We ran r²SCAN+rVV10 on HgBr2 (P-3m1) and found that its calculated density is 6.80 g cm⁻³. Measurements on HgBr2 (orthorhombic, Cmc21) find a density of 6.08 g/cm³. We ran DFT (r2SCAN) on La8In2Ga (Immm) and found that its calculated density is 6.51 g cm⁻³. We ran DFT (r2SCAN) on Ag3PO4 (I-42m) and found that its calculated density is 6.07 g cm⁻³. In the lab, Ag3PO4 (P-43n) shows a density of 6.37 g/cm³. When NpAl2 (Fd-3m) is calculated with DFT (r2SCAN), the calculated density is 7.97 g cm⁻³. When it is measured, the density is 8.189 g/cm³ (X-ray density). When NiPd6Pt (P4/mmm) is calculated with DFT (r2SCAN), the calculated density is 12.7 g cm⁻³. We ran DFT (r2SCAN) on In7Ga (Fm-3m) (remark: elastically unstable) and found that its calculated density is 7.18 g cm⁻³. We ran DFT (r2SCAN) on CaLa2Co (R3m) and found that its calculated density is 4.53 g cm⁻³. When Sr2Cr2OSe2F2 (I4/mmm) is calculated with DFT (r2SCAN), the calculated density is 5.18 g cm⁻³. We ran DFT (r2SCAN) on PdScTeO6 (P4_2nm) and found that its calculated density is 5.92 g cm⁻³. We ran DFT (r2SCAN) on Ba5Er2Al2ZrO13 (P6_3/mmc) and found that its calculated density is 5.97 g cm⁻³. We ran DFT (r2SCAN) on CaCoC2 (Amm2) and found that its calculated density is 4.06 g cm⁻³. We ran r²SCAN+U on Ba2TiNbO6 (Fm-3m) and found that its calculated density is 6.39 g cm⁻³. We ran DFT (r2SCAN) on Pd3Cu (P63/mmc) and found that its calculated density is 11.2 g cm⁻³. When BaSr3Zn3 (R-3m) is calculated with DFT (r2SCAN), the calculated density is 3.50 g cm⁻³. We ran DFT (r2SCAN) on BaZnSn2 (Cmcm) and found that its calculated density is 6.27 g cm⁻³. We ran r²SCAN+rVV10 on Cs3Ge2Br7 (I4/mmm) and found that its calculated density is 4.25 g cm⁻³. When La4NiAg3 (P4/mmm) is calculated with DFT (r2SCAN), the calculated density is 7.44 g cm⁻³. When PdV2Te6 (C2/m) is calculated with r²SCAN+rVV10, the calculated density is 6.92 g cm⁻³. We ran DFT (r2SCAN) on PuIn (P4/mmm) and found that its calculated density is 11.5 g cm⁻³. When Ga2Sn (I4/mmm) is calculated with DFT (r2SCAN) (remark: elastically unstable), the calculated density is 6.75 g cm⁻³. When SrCaSi2P4 (I-4) is calculated with DFT (r2SCAN) (remark: elastically unstable), the calculated density is 2.86 g cm⁻³. When NaB3H8 (Pmmn) is calculated with r²SCAN+rVV10, the calculated density is 1.04 g cm⁻³. We ran DFT (r2SCAN) on Cu2VO5 (Pnnm) and found that its calculated density is 4.13 g cm⁻³. When La4Co3O10 (P21/c) is calculated with r²SCAN+U, the calculated density is 7.04 g cm⁻³.